Calculated properties

r2SCAN molecular dynamics predicts that the recoil ejection of OH from the surface of GaAs(110) with every top-layer Ga capped by one OH group and every top-layer As capped by one H (individual trajectory after a 4.743 eV surface-normal kick toward the vacuum on OH as a whole, linked to the slab by 1 O–Ga bond, its O located 0.49 Å below the uppermost atom, 1.35 nm² cell at 0 K) has a highest force resisting detachment of OH from the surface of 2.86 eV/Å, an OH rise at max. force of 0.53 Å, a polar emission angle of OH on clearing the surface of 34 degrees, an in-plane centre-of-mass kinetic energy of the OH group as it comes free of 0.17 eV, a KE_rot + KE_vib of OH as it clears the surface of 0.01 eV and a kinetic energy of the substrate when the OH group clears the surface of 0.12 eV.
HISS gives Hf-site Ga near the a-HfO₂/a-InGa₃Zn₂O₈ interface (z = 1.9 Å into a-HfO₂ (z = 0 at interface 1), bonding neighbors: 6 O) (remark: one site in one model; a metastable level in HSE06; the same calculation in HSE06 missed its lab check) an ε(0/-1) − E_VBM, a-InGa₃Zn₂O₈ of 1.85 eV.
r2SCAN+rVV10 gives the etch step CH3F(g) → CH3 (on 1 O) + F (on 1 Hf), with the surface's O-Hf formed, and Hf-O parted (CH3F breaking its C-F bond) on bare amorphous HfO₂ surface (surface area of 1.19 nm² per cell) (remark: one patch of a glass that a learned potential made) a transition-state Bader charge of the reacting Hf atom of 2.65 e, a transition-state Bader charge of the reacting O atom of -1.30 e, a transition-state Bader charge of the reacting C atom of 0.17 e and a transition-state Bader charge of the reacting F atom of -0.69 e.
ωB97M-V/SMD//B3LYP-D4 gives the aqueous oxidation of the Si-Si bond of SiHF2-SiH3 (a cluster model of silicon) by H2O2 with HCl (3 further explicit waters, etchant at 1 mol/L, its parts already together, multistep oxidation) (remark: this method missed its lab check) a gas-phase electronic component of the free-energy barrier at 25 °C of 72.9 kJ mol⁻¹, a continuum solvation component of the Gibbs free energy barrier at 25 °C of -49.3 kJ mol⁻¹, a ΔZPE term of the free-energy barrier ΔG‡ at 25 °C of 1.3 kJ mol⁻¹, a thermal enthalpy contribution to the Gibbs free energy of activation at 25 °C of -0.3 kJ mol⁻¹ and an entropic contribution (−TΔS‡) to the Gibbs free energy of activation at 25 °C of 52.4 kJ mol⁻¹.